Computed values

Calculations on an isolated slab with 8 metal-atom layers built from bulk P21/c HfO2 in the (011) orientation (4 H2O adsorbed on each surface per 37 Å² cell) with r2SCAN+rVV10 (remark: not checked against measurements; some molecules are loosely bound and turn easily; sensitive to the arrangement of H) yield a vacuum-level difference ΔE_vac between the two sides (absolute value) of 0.01 eV and a change in ionization potential relative to the bare film (from the bulk VBM, averaged over both surfaces) of -1.13 eV.
Calculations on an isolated slab with 6 metal-atom layers built from bulk P21/c ZrO2 in the (001) orientation (1 HF adsorbed on each surface per 27 Å² cell) with r2SCAN+rVV10 (remark: not checked against measurements; sensitive to the arrangement of H) yield a vacuum-level difference ΔE_vac between the two sides (absolute value) of 0.00 eV and a change in ionization potential relative to the bare film (from the bulk VBM, averaged over both surfaces) of 0.18 eV.
With PBEsol on r2SCAN+rVV10 geometries, we obtain for a freestanding Hf0.5Zr0.5O2 membrane with (110) faces and 8 cation layers, derived from the polar oIII polymorph (Pca2_1) (spontaneous polarization along c, Hf/Zr/Hf/Zr plane sequence, top and bottom surfaces each with 3 H2O added per 37 Å²) (remark: not checked against measurements; sensitive to the arrangement of H) a vacuum-level difference ΔE_vac between the two sides (absolute value) of 0.01 eV.